DFT results

According to PBE0-D3(BJ)//ωB97X-D3(BJ), gaseous Mo(C2H4)(CO)5 (name: pentacarbonyl(ethylene)molybdenum) (remark: not checked against measurements) has a vertical ionization potential of 8.08 eV, an adiabatic ionization energy of 7.87 eV, an AEA (anion consists of loosely bound fragments) of 0.89 eV and a vertical detachment energy of the anion (weakly bound fragments) of 2.17 eV. According to PBE0-D3(BJ)//ωB97X-D3(BJ), e + Mo(N2) → N2+ + Mo- + e (ion-pair production, gas phase) (remark: not checked against measurements) has a 0 K thermochemical threshold energy of 15.40 eV. At the DFT-HSE06 level, fluorine substituted for nitrogen in a stack of orthorhombic Hf0.5Zr0.5O2 sandwiched between TiN(111) electrodes with 5.6 extra oxygen atoms per square nanometer (within the electrode, d = 1.0 Å from interface 1, site with 6 Ti bonds, 6.3×10¹³ cm^-2) (remark: one site in one model; run without spin; not checked against measurements) shows a formation energy with E_F at the electrode Fermi level, relative to F2 and N2 molecules of 0.56 eV. At the r²SCAN+rVV10 level, a top Al atom (originally bonded to 4 F and 2 O) carrying 1 py (py = pyridine) on amorphous AlOF (in a rebuilt form of the surface, 1.39 nm² cell) (remark: a state may be metastable; one site of one small amorphous model) shows a Bader charge of the Al atom of 2.61 e, a summed ligand Bader charge of 0.08 e, an outward atomic displacement of Al of 0.04 angstrom, a smallest bond length linking the aluminum atom to the surface of 1.78 angstrom and a number of surface atoms still bonded to the Al atom of 5. At the binary-encounter-Bethe (BEB) theory on Hartree-Fock orbitals with an ωB97M-V threshold level, gaseous FeCp (name: (cyclopentadienyl)iron) (remark: not checked against measurements; Hartree-Fock's electronic state may differ from DFT's; a ground state's spin is unsure) shows a total EI cross section (50 eV) of 13.7 Å², a total EI cross section (70 eV) of 14.3 Å², a total EI cross section (100 eV) of 13.8 Å², a total EI cross section (200 eV) of 11.1 Å², a total EI cross section (500 eV) of 6.66 Å² and a total EI cross section (1000 eV) of 4.10 Å². At the r²SCAN+rVV10//rev-vdW-DF2 level, the surface reaction Ir(CH2CHCH2)(CO)3(ads) + H(ads) → Ir(CO)3(ads) + CH3CHCH2(ads) on Al/Ir-terminated IrAl(110) (remark: the same calculation in rev-vdW-DF2 missed its lab check; only an estimate, as no saddle converged) shows a ΔE‡ from the separately adsorbed reactants of 0.87 eV. According to DFT-HSE06, interstitial H near the interface of Al2O3 on As-terminated In0.5Ga0.5As(001) (in In0.5Ga0.5As, 1.6 Å from interface 2 (lower As-terminated In0.5Ga0.5As(001) face/Al2O3), bonded to 1 As for q = +1 and 1 As for q = -1) (remark: one site in one model) has a net magnetic moment (spin only) in charge state 0 of 1 Bohr magnetons, a shortest bond distance from the H atom, to a neighbouring As, charge state 0 of 1.512 angstrom, an IAO charge of the H atom, charge state 0 of 0.01 e and a largest atomic Hirshfeld spin population, on Al, charge state 0 of 0.19 Bohr magnetons. According to optB88-vdW//rev-vdW-DF2, the reaction cyclo[CH(SiCl3)CHCHCHCH]* → cyclo[CH(SiCl2)CHCHCHCH]* + Cl* on Sc/Si-terminated ScSi(010) (axes c < a < b) (remark: not checked against measurements; the program warned about an electronic state) has a reaction energy at infinite separation of the adsorbed species of -2.45 eV. According to r²SCAN+rVV10, monoclinic P21/c ZrO2 with 6.25% cation-site La doping and 1.56% of O sites vacant for charge compensation (+3% biaxial strain relative to the polar phase's (111) plane, lowest-energy orientation for this phase, one Zr30La2O63 SQS cell) (remark: not checked against measurements) has a shortest axis of the pseudocubic unit cell of 5.040 angstrom, an intermediate edge length of the pseudocubic cell of 5.197 angstrom and a maximum pseudocubic lattice parameter of 5.383 angstrom. According to DFT-r2SCAN, migration of the phosphorus interstitial in 4H-silicon carbide (space group P63mc, hexagonal) (path: the lowest for long-range travel within one plane, charge -1) (remark: a rival form or path lies close; not checked against measurements) has a ΔP_min, lowest principal value of the transition-state elastic dipole tensor less the orientational average of the ground-state one (P > 0 for expansion) of -16.7 eV, a ΔP_2 (ΔP_1 ≤ ΔP_2 ≤ ΔP_3), principal values of the saddle-point elastic dipole minus the orientation-averaged ground-state dipole, positive = expansive of -6.1 eV and a ΔP_max, largest principal elastic dipole of the transition state after subtracting the orientation-averaged ground-state dipole (positive for dilatation of the crystal) of 6.2 eV. According to HSE06 on r²SCAN geometries, an O atom (bonded to 1 In and 3 Ga; 3.30 Å from the defect) at an O vacancy (charge 0; the missing O was bonded to 3 In and 1 Ga; nearest metals Ga at 1.8 Å, In at 1.8 Å, In at 2.2 Å, In at 2.5 Å and Ga at 3.3 Å) in a-InGaO (In:Ga = 1:1) (remark: such values missed their lab check; a learned potential made the glass) has an oxygen-17 quadrupolar coupling C_Q of -3.27 MHz. According to LAK ΔSCF on r²SCAN geometries, a metal with a share of the trapped electrons at interstitial H (charge -1; with two electrons trapped on metals) in amorphous 1:4:1 indium-gallium-zinc oxide (remark: not checked against measurements; a learned potential made the glass; without the cell's charged background, about 0.2 eV higher per unit of positive charge; some sites may ionize in a larger cell; most sites include a lasting rearrangement of the glass; most sites are probably less stable than at charge +1) has an In 3d ⟨ΔE_b⟩ over 9 In sites (zero at the mean In binding energy of the film without defects) of -0.48 eV, a min. ΔBE(In 3d) (9 In sites, vs. mean In BE of the defect-free film) of -0.86 eV and an In 3d binding energy minus its mean over In atoms in the defect-free film, highest of 9 sites where the atom in question is In of -0.02 eV.